compound & space group & system & theory & remark & result \\
\hline
AgSbSe & Pnma & (100) surface & RPBE & relaxed again to a volume 11% larger than its try's & adsorption energy of H by RPBE 1.01 eV \\
TiRu$_{4}$Al$_{3}$ & I4/mmm & - & RPBE & - & adsorption energy of H by RPBE -0.76 eV \\
W$_{2}$Si & Fddd & - & RPBE & - & adsorption energy of H by RPBE -0.67 eV; adsorption energy of OH by RPBE -1.175 eV; adsorption energy of H less that of OH by RPBE 0.51 eV \\
HfPd$_{6}$Pb & P4/mmm & (112)-oriented surface & RPBE & - & adsorption energy of H by RPBE -0.49 eV; adsorption energy of S by RPBE -1.61 eV; adsorption energy of H less that of S by RPBE 1.12 eV \\
Fe$_{2}$VSi & Fm$\bar{3}$m & (110)-oriented surface & RPBE & - & adsorption energy of H by RPBE -0.73 eV; adsorption energy of S by RPBE -2.51 eV; adsorption energy of H less that of S by RPBE 1.78 eV \\
YSc2AsTe3 & P21/m & (001) surface & RPBE & - & adsorption energy of H by RPBE 0.74 eV; adsorption energy of OH by RPBE -0.14 eV; adsorption energy of H less that of OH by RPBE 0.88 eV \\
TmNi3Zn9 & C2/m & (001) surface & RPBE & relaxed again to a volume 8% larger than its try's & adsorption energy of H by RPBE -0.25 eV; adsorption energy of S by RPBE -1.29 eV; adsorption energy of H less that of S by RPBE 1.04 eV \\
Mo3Te4 & R-3 & (10-11) surface & RPBE & - & adsorption energy of H by RPBE 0.17 eV; adsorption energy of OH by RPBE 0.317 eV; adsorption energy of H less that of OH by RPBE -0.14 eV \\
MgPd5Te & P4/mmm & (001) surface & RPBE & - & adsorption energy of H by RPBE -0.58 eV; adsorption energy of S by RPBE -1.477 eV; adsorption energy of H less that of S by RPBE 0.90 eV \\
NaCu$_{2}$O$_{2}$ & Pnma & (001)-oriented surface & RPBE & relaxed again to a volume 12% larger than its try's & adsorption energy of H by RPBE 0.15 eV; adsorption energy of CH3 by RPBE 1.51 eV; adsorption energy of H less that of CH3 by RPBE -1.35 eV \\
Mn$_{5}$Ge & P2$_{1}$/m & (100)-oriented surface, slab: large & RPBE & relaxed again to a volume 11% smaller than its try's & adsorption energy of H by RPBE -0.47 eV; adsorption energy of Cl by RPBE -1.76 eV; adsorption energy of H less that of Cl by RPBE 1.30 eV \\
Zr$_{4}$CoCu$_{3}$ & Pmm2 & (001)-oriented surface & RPBE & - & adsorption energy of H by RPBE -0.61 eV; adsorption energy of Cl by RPBE -2.23 eV; adsorption energy of H less that of Cl by RPBE 1.62 eV \\
Zr$_{6}$As$_{2}$O & C2/m & (310)-oriented surface & RPBE & - & adsorption energy of H by RPBE -1.16 eV \\
CaCuIn$_{3}$ & Pnma & (212)-oriented surface & RPBE & relaxed again to a volume 8% larger than its try's & adsorption energy of H by RPBE -0.07 eV \\
Ti3GaO & Cmcm & (130) surface & RPBE & - & adsorption energy of H by RPBE -1.03 eV \\
Cu$_{2}$ZnSiTe$_{2}$Se$_{2}$ & C2 & (20$\bar{1}$)-oriented surface & RPBE & - & adsorption energy of H by RPBE 0.18 eV \\
Fe7Ni & Im-3m & (110) surface & RPBE & - & adsorption energy of H by RPBE -0.52 eV; adsorption energy of CH3 by RPBE 0.62 eV; adsorption energy of H less that of CH3 by RPBE -1.13 eV \\
BaPt$_{2}$ & Fd$\bar{3}$m & (100)-oriented surface, slab: large & RPBE & - & adsorption energy of H by RPBE -0.648 eV \\
NbGaGe & Fdd2 & (110) surface & RPBE & - & adsorption energy of H by RPBE -0.30 eV; adsorption energy of CO by RPBE -1.40 eV; adsorption energy of H less that of CO by RPBE 1.11 eV \\
Li2Cu3Zn & R-3m & (0001) surface & RPBE & relaxed again to a volume 8% larger than its try's & adsorption energy of H by RPBE -0.154 eV; adsorption energy of CO by RPBE -0.60 eV; adsorption energy of H less that of CO by RPBE 0.45 eV \\
HfZr2Bi3 & Cmcm & (010) surface, slab: large & RPBE & - & adsorption energy of H by RPBE -0.708 eV \\
PtGe$_{4}$ & Ccce & (010)-oriented surface & RPBE & - & adsorption energy of H by RPBE 0.09 eV \\
SrSn3Sb4 & Pnma & (001) surface & RPBE & relaxed again to a volume 8% larger than its try's & adsorption energy of H by RPBE -0.46 eV; adsorption energy of OH by RPBE -1.40 eV; adsorption energy of H less that of OH by RPBE 0.94 eV \\
BaPtSn$_{3}$ & I4mm & - & RPBE & - & adsorption energy of H by RPBE 0.01 eV; adsorption energy of H less that of OH by RPBE 0.28 eV \\
Sr$_{2}$Cu$_{9}$Al & Cmmm & (110)-oriented surface & RPBE & - & adsorption energy of H by RPBE -0.52 eV; adsorption energy of OH by RPBE -1.50 eV; adsorption energy of H less that of OH by RPBE 0.97 eV \\
ordered Mg$_{0.2}$Hg$_{0.8}$Te & I$\bar{4}$m2 & (001)-oriented surface & RPBE & relaxed again to a volume 8% larger than its try's & adsorption energy of H by RPBE 0.99 eV \\
MnRu$_{4}$Ga$_{3}$ & I4/mmm & (114)-oriented surface & RPBE & - & adsorption energy of H by RPBE -0.566 eV \\
KMgAs & P4/nmm & (001)-oriented surface & RPBE & relaxed again to a volume 9% larger than its try's & adsorption energy of H by RPBE 1.25 eV \\
alpha-Ta$_{2}$C & - & (01$\bar{1}$1)-oriented surface & RPBE & - & adsorption energy of H by RPBE -1.238 eV \\
BiIn2Te3 & Immm & (001) surface & RPBE & relaxed again to a volume 10% larger than its try's & adsorption energy of H by RPBE 0.54 eV; adsorption energy of OH by RPBE 0.23 eV; adsorption energy of H less that of OH by RPBE 0.31 eV \\
Ti$_{3}$AlO & Pm$\bar{3}$m & (111)-oriented surface, slab: large & RPBE & - & adsorption energy of H by RPBE -1.23 eV \\
Ce$_{4}$Sn$_{3}$O$_{4}$ & Amm2 & (101)-oriented surface & RPBE & relaxed again into space group Cm & adsorption energy of H by RPBE -0.08 eV \\